| crystal | system | theory | remark | length of the breaking C-Si bond in the transition state [Å] | ν$_{imag}$ of the transition state (magnitude, slab frozen) [cm^-1] | net Bader charge on the adsorbate in the activated complex [e] | ΔE$_{ZPE}$‡ for the forward reaction [eV] |
|---|---|---|---|---|---|---|---|
| the reaction SiCl2CH3* → CH3* + SiCl2* on Si/Ti-terminated Ti5Si3(0001) | - | rev-vdW-DF2 | the program warned about an electronic state | 2.86 | 185 | -1.27 | -0.07 |
| reaction SiH3CH3* → CH3* + SiH3* on Si-terminated C54-TiSi2(111) precovered with 3.9 (Cp) per nm² | 1.82 nm² of surface per periodic cell | rev-vdW-DF2 | the layer has a lower arrangement that the search missed; the surface itself rearranges; the layer rearranges into a lower form than its reference; DFT didn't follow the whole path | 2.13 | 217 | -0.76 | -0.05 |